Task: estimate the a learned potential result for amorphous Ge0.36Sb0.19Te0.45.
Answer: density (d) 5.606 g/cc, atomic density (N) 31.640 atoms/nm³ and average coordination number 3.180

Q: What does DFT (r2SCAN) give for amorphous Al0.61Si0.23Y0.16O1.615 (remark: a learned potential made the glass)?
A: The zero-frequency dielectric constant is 7.984.

Q: What does r2SCAN+rVV10 give for amorphous Si0.9Ca0.1O1.9 (remark: a learned potential made the glass; the cells have voids)?
A: The volumetric mass density is 2.32 g/cc.

Task: estimate the r2SCAN+rVV10 result for an amorphous solid of 70.5% SiO2, 10.4% CaO, 13.2% Na2O, 5.9% MgO by moles (remark: a learned potential made the glass).
Answer: minimum thermal conductivity κ_min at 300 K from the Cahill model 0.96 W/mK, Cahill-Pohl minimum thermal conductivity at high temperature 1.1 W/mK, longitudinal speed of sound 5.27 km s⁻¹ and transverse sound speed c_T 3.02 km s⁻¹